| Crystal | Space group | Theory | Mixing energy relative to MgF2 and ZnF2 in the P42/mnm structure [meV/atom] |
|---|---|---|---|
| ordered Mg0.5Zn0.5F2 | I41md | DFT (PBE) | 1.495 |